| crystal | system | theory | remark | minimum Hf–O bond length [Å] | largest bond length d(Hf–O) [Å] | minimum Hf–F bond length [Å] | largest bond length d(Hf–F) [Å] |
|---|---|---|---|---|---|---|---|
| fluorinated monoclinic HfO2(-111) with a surface F density of 18.3 × 10¹⁴ cm⁻² | surface Hf atom (bonded to 4 O and 4 F; 2.4 Å below the adsorbate-free surface's top heavy atom) beside reacted AlHMe2 (split into CH3Al (on F) and CH4 (with no bond to the surface)), coverage 0.76 per nm² | r²SCAN+rVV10 | the surface is metastable, as it has a lower form; other products may be lower | 2.08 | 2.21 | 2.17 | 2.36 |